DFT results

1. 4H-SiC(0001) with single-bilayer steps and hydrogen passivation everywhere but the reaction site, reaction H2(g) + Cl* → H* + HCl(g) (exchange with a surface group; the two bonds swap partners) at a surface C atom at a step's edge, a neighbouring C bears H, 2.62 nm² cell: transition-state theory on r2SCAN+rVV10 (remark: not checked against measurements; other bonds change too) base-10 logarithm of the per-site rate (s⁻¹, per free site) of barrier crossing from the gas at 1 Torr and 1100 °C -4.2, base-10 logarithm of the per-site rate (s⁻¹, per free site) of barrier crossing from the gas at 1 Torr and 1350 °C -2.7, base-10 logarithm of the per-site rate (s⁻¹, per free site) of barrier crossing from the gas at 1 Torr and 1600 °C -1.6
2. amorphous SiO₂ surface with OH at an areal density of 4.1 nm⁻², N atom (bonded to 2 C and Al, and to Si of the surface) of intact adsorbed Al(NMe2)3, coverage 0.69 per nm²: r2SCAN ΔSCF on r2SCAN+rVV10 geometries (remark: not checked against measurements; one small patch, and a learned potential made the glass; the surface is metastable, as it has a lower form; at best metastable, as a reacted form is lower) N 1s binding energy shift relative to N bonded to 2 C and Al in gas-phase Al(NMe2)3 0.86 eV, initial-state part of the N 1s shift (relative to N bonded to 2 C and Al in gaseous Al(NMe2)3) 1.58 eV, final-state (screening) part of the N 1s shift (relative to N bonded to 2 C and Al in gaseous Al(NMe2)3) -0.72 eV
3. Zr₂Si (space group I4/mcm), r2SCAN structure: r2SCAN meta-GGA ballistic conductance per unit area across the (001) plane 0.524 ×10¹⁵ S/m², ballistic conductance per unit area across the (100) plane 0.295 ×10¹⁵ S/m², ballistic conductance per unit area across the (110) plane 0.291 ×10¹⁵ S/m², ballistic conductance per unit area across the (101) plane 0.460 ×10¹⁵ S/m², ballistic conductance per unit area across the (111) plane 0.422 ×10¹⁵ S/m²
4. reaction Ru(dmpd)2(g) + 3 H2(g) → Ru(s) + 7 C2H4(g), dmpd: 2,4-dimethylpentadienyl: r2SCAN+rVV10//rev-vdW-DF2 (remark: this method missed its lab check, putting depositions too far uphill) ΔE_elec of reaction 2.69 eV, free energy change of the reaction at 200 °C, 1 bar of each gas -0.22 eV, free energy change of the reaction at 300 °C, 1 bar of each gas -0.84 eV, free energy change of the reaction at 400 °C, 1 bar of each gas -1.45 eV
5. loss of Cl⁻ from TeO₂Cl on gas-phase electron attachment to leave neutral TeO₂: PBE0-D3(BJ)//ωB97X-D3(BJ) (remark: not checked against measurements) thermochemical onset at 0 K -2.11 eV
6. Ta₂N (space group P3̄1m), Li diffusing by the vacancy mechanism, on Ta's site, paired with a vacancy of Ta: optB86b-vdW on r2SCAN geometries (remark: the same calculation in r2SCAN missed its lab check) activation energy of diffusion at a fixed vacancy concentration 3.20 eV
7. unsupported 5-cation-layer Hf₀.₅Zr₀.₅O₂ (101) slab cleaved from the tetragonal P42/nmc phase, indexed on a 3.6 × 3.6 × 5.2 Å cell, Hf and Zr in alternate planes, 1×2 cell, bare: r2SCAN on r2SCAN+rVV10 geometries (remark: not checked against measurements) surface energy per unit area (mean of both faces) 1.25 J m-2, relative energy ΔE referenced to monoclinic P21/c bulk 465.3 meV per cation, bulk energy difference ΔE, parent phase minus monoclinic (P21/c) phase 114.1 meV per cation, size of the vacuum-level shift from one face to the other 0.04 eV
8. atomic Cl adsorbed on bare Si0.5Ge0.5(100), with buckled dimers (p(2×2)), coverage 0.82 per nm²: rev-vdW-DF2//r2SCAN+rVV10 (remark: the same calculation in r2SCAN+rVV10 missed its lab check; one random arrangement of the alloy) adsorption energy E_ads (negative = exothermic) -3.65 eV, energy of adsorption from half an isolated Cl₂ molecule -2.23 eV
9. amorphous In-Ga mixed oxide with a molar In-to-Ga ratio of 2:1, Ga atom (bonded to 4 O; 3.78 Å from the defect) at an O vacancy holding one H (charge -1; as H on metal; the missing O was bonded to 3 In and 1 Ga; nearest metals In at 1.7 Å, Ga at 2.2 Å, In at 2.2 Å, Ga at 2.5 Å and Ga at 3.5 Å): r2SCAN meta-GGA (remark: not checked against measurements; a learned potential made the glass; metals trap two of the electrons, and in HSE06 such forms are almost never as stable as charge +1; without the cell's charged background, about 0.2 eV higher per unit of positive charge; with the core hole its sign may differ) ΔEB(Ga 1s, initial state) with respect to the pristine-film Ga average 0.00 eV, defect-induced initial-state shift in the Ga 1s binding energy of the same atom -0.31 eV
10. diamond cubic Si (space group Fd3̄m), Ge in an interstitial position (Geᵢ), net spin 0 μB at charge +2 and 1 μB at charge +1: HSE06 + one-dimensional multiphonon theory (remark: one charge is never the lowest (negative U); from an extrapolated curve; near or past the s-wave limit, so it only shows fast capture; such values missed their lab check badly, and real capture can be far faster) direct non-radiative multiphonon capture cross-section for electrons at 300 K, defect initially in charge state +2 4.6e-13 cm², direct non-radiative multiphonon capture cross-section for electrons at 150 K, defect initially in charge state +2 2.2e-13 cm², direct non-radiative multiphonon capture cross-section for electrons at 450 K, defect initially in charge state +2 5.5e-13 cm², Cn (300 K, direct multiphonon capture, defect charge q = +2 before capture) 9.6e-06 cm³/s, thermal activation energy of σn near 300 K, electron capture at q = +2 0.02 eV
11. WSi₂ (space group I4/mmm), interstitial Ni diffusion: r2SCAN meta-GGA nickel Bader net charge in the minimum-energy state -2.36 e, magnetic moment of Ni in the lowest-energy state 0.0 μ_B, ΔV_rel (ground state) 15.5 Å^3, shortest Ni-Si distance in the lowest-energy state 2.05 Å, shortest Ni-W distance in the lowest-energy state 2.59 Å
12. LuTe₃ (space group Cmcm), r2SCAN structure, axes a < c < b: DFT (PBEsol) (remark: without dispersion, so weakly bound layers or chains may lie too far apart) (ρ₀λ)_a, constant mean free path 13.6 ×10⁻¹⁶ Ω m², b-axis ρ₀λ figure of merit in the constant-mean-free-path approximation 2990 ×10⁻¹⁶ Ω m², (ρ₀λ)_c, constant mean free path 13.6 ×10⁻¹⁶ Ω m², resistivity times electron mean free path (same λ for all states, from the directional mean of the conductivity) 20.3 ×10⁻¹⁶ Ω m²
13. unsupported 8-cation-layer ZrO₂ (112) slab cleaved from the tetragonal P42/nmc phase, indexed on a 3.6 × 3.6 × 5.2 Å cell, in-plane lattice relaxed, with areas as cut, bare: one-shot HSE06 on r2SCAN+rVV10 orbitals and geometries (remark: not checked against measurements) bulk energy difference ΔE, parent phase minus monoclinic (P21/c) phase 96.6 meV per cation
14. InGaZnO₄ (amorphous), Ga atom (bonded to 4 O; 2.98 Å from the defect) at interstitial H (charge -1; as H on metal; nearest metals Zn at 1.6 Å, In at 2.0 Å, Zn at 2.5 Å, Zn at 2.5 Å and Ga at 3.0 Å): HSE06 on r2SCAN geometries (remark: such values missed their lab check; a learned potential made the glass; usually not the lowest form at this charge; the sign means little, as η is near 1) ⁷¹Ga NMR quadrupolar coupling parameter C_Q 9.9 MHz
15. H-terminated Ge(001)-(2×1), band of the symmetric Ge-H stretch of GeH2 bonded to two Ge (2 modes per cell) at the reacting site before the step H* + H* → H2(g) (with both atoms from the first of two neighbouring top atoms that aren't dimerised (GeH-H and GeH-H); each site atom also has an outer H), 2.6 nm² cell: DFT (PBEsol) (remark: not checked against measurements) infrared intensity I⊥ (per cell, field perpendicular to the surface plane) 24 km/mol
16. Ti (space group P6₃/mmc), N in an interstitial position (Nᵢ), most stable site, N next to 6 Ti, N taken from NH3 with release of H2: PBEsol on rescaled r2SCAN geometries (remark: the same calculation in r2SCAN missed its lab check on heats of solution) solution energy without ZPE correction -2.91 eV, solution energy with zero-point vibrational energy (ZPVE) evaluated at the r2SCAN level -3.32 eV
17. wurtzite ZnO doped with 16.7% Mg on the cation sites, (0001) film at -3% biaxial strain, one quasi-random Zn40Mg8O48 cell, uniform polarization reversal through the layered hexagonal structure: DFT-LDA half of the polarisation reversal 2P_s along the c-axis 100.5 μC/cm²
18. α-Ga₂O₃, As at the O position (AsO), with the pure elements as reservoirs: HSE06 hybrid DFT (remark: not checked against measurements) E_form (EF at midgap) 5.84 eV, favored charge state for the Fermi level at the gap center 5 e, formation energy in the +5 charge state with the Fermi level at the valence band maximum -5.76 eV, formation energy in the +4 charge state with the Fermi level at the valence band maximum -3.37 eV, formation energy in the +3 charge state with the Fermi level at the valence band maximum -0.77 eV, formation energy in the +1 charge state with the Fermi level at the valence band maximum 4.97 eV
19. ferroelectric Pca2_1 Hf₀.₅Zr₀.₅O₂(111) film sandwiched between Ru(0001) electrodes under short-circuit conditions, 6 cation planes thick, ordered alloy, hcp Ru strained to fit the film, abrupt single-domain model, polarization counted from cubic fluorite, with 1/2 O removed and 1/2 F added for each outermost cation at its top interface: RPBE on r2SCAN+rVV10 geometries (remark: not checked against measurements) ΔΦBn (mean of top and bottom interfaces, up minus down polarization) 0.02 eV, energy difference between polarization states (up minus down) -0.06 J m-2
20. amorphous In-Ga mixed oxide with a molar In-to-Ga ratio of 1:5, O atom (bonded to 1 In and 2 Ga at 1.81 to 2.32 Å), defect-free, quenched sample 2: LAK on r2SCAN geometries (remark: such values missed their lab check; a learned potential made the glass; the sign means little, as η is near 1) ¹⁷O quadrupolar coupling constant C_Q 4.02 MHz
21. gaseous Be(OtBu)2: PBE0-D3(BJ) permanent dipole moment 1.30 D, E(HOMO) -7.62 eV, calculated HOMO–LUMO gap 7.27 eV, ZPE 666.1 kJ mol⁻¹, standard molar entropy at 298 K 503 J/(mol K), harmonic wavenumber of the strongest infrared band 1552 1/cm
22. MoSi₂ (space group I4/mmm), (110)-plane stacking fault, with a shift of 1/4[1-11], under 3% compressive strain along the plane's normal, counting the work against that constant stress: LDA on r2SCAN geometries (remark: the same calculation in r2SCAN missed its lab check) fault energy per unit area 164 mJ/m²
23. wurtzite AlN co-doped with Ga (12.5% of cation sites) and La (12.5% of cation sites), stress-free, one quasi-random Al36Ga6La6N48 cell: r2SCAN meta-GGA (remark: the same calculation in r2SCAN+rVV10 missed its lab check) high-frequency dielectric constant perpendicular to the c axis 5.08, extraordinary component of the high-frequency dielectric tensor, E ∥ c 5.19
24. SiCl4 adsorbed on bare Cu(111), coverage 1.14 per nm², reacted: split into SiCl3 (on Cu) and Cl (on Cu), 1 Si-Cl bond opened: rev-vdW-DF2 (remark: the same calculation in r2SCAN+rVV10 missed its lab check; other products may be lower) E_ads for reactive adsorption from the gas phase (negative if exothermic) -1.12 eV